Compound  Space group  System  Theory  Remark  Result
quartz (silicon(IV) oxide)  P3221  nearest-neighbor Sn_Si–Mg_Si pair, most stable geometry for each charge state  r²SCAN  the supercell may bias an open shell's anisotropy; not checked against measurements  linear strain dependence of the formation energy under in-plane biaxial tension on (001), defect charge -1, Fermi level pinned at the valence band edge -129 meV/%; strain derivative of the defect formation energy for uniaxial stress along [100] (tensile strain positive), charge state -1, EF at the VBM, minimum over defect orientations -84 meV/%; max. dE_f/dε over orientations (uniaxial stress ∥ [100], tensile ε > 0, q = -1, EF = E_VBM) -30 meV/%
α-aluminum(III) oxide  R-3c  nearest-neighbor Si_Al–N_O pair, most stable geometry for each charge state  HSE06  the supercell may bias an open shell's anisotropy; not checked against measurements  linear strain dependence of the formation energy under in-plane biaxial tension on (001), defect charge +1, Fermi level pinned at the valence band edge 88 meV/%; strain derivative of the defect formation energy for uniaxial stress along [100] (tensile strain positive), charge state +1, EF at the VBM, minimum over defect orientations 14 meV/%; max. dE_f/dε over orientations (uniaxial stress ∥ [100], tensile ε > 0, q = +1, EF = E_VBM) 46 meV/%
monoclinic ZrO2  P21/c  Mg on Zr's site next to Ta on Zr's site, in its lowest form at each charge  DD-r²SCAN  the supercell may bias an open shell's anisotropy; not checked against measurements  linear strain dependence of the formation energy under in-plane biaxial tension on (001), defect charge -2, Fermi level pinned at the valence band edge 5 meV/%; ∂E_form/∂ε for [100] uniaxial loading with free lateral relaxation, tensile strain positive, charge -2, Fermi energy at the VBM -79 meV/%
monoclinic HfO2  P21/c  Lu on Hf's site next to Nb on Hf's site, in its lowest form at each charge  HSEsol  the supercell may bias an open shell's anisotropy; not checked against measurements  linear strain dependence of the formation energy under in-plane biaxial tension on (001), defect charge +1, Fermi level pinned at the valence band edge -21 meV/%; ∂E_form/∂ε for [100] uniaxial loading with free lateral relaxation, tensile strain positive, charge +1, Fermi energy at the VBM 12 meV/%
cubic Y2O3  Ia-3  Ca on Y's site next to Ge on Y's site, in its lowest form at each charge  r²SCAN  the supercell may bias an open shell's anisotropy; not checked against measurements  lower bound over defect orientations of the formation energy change per unit tensile biaxial strain in the (001) plane, charge +1, Fermi level at VBM 28 meV/%; (dE_f/dε_∥)_max over orientations, (001) biaxial strain, tension positive, q = +1, EF = E_VBM 92 meV/%; strain derivative of the defect formation energy for uniaxial stress along [110] (tensile strain positive), charge state +1, EF at the VBM, minimum over defect orientations -7 meV/%; max. dE_f/dε over orientations (uniaxial stress ∥ [110], tensile ε > 0, q = +1, EF = E_VBM) 47 meV/%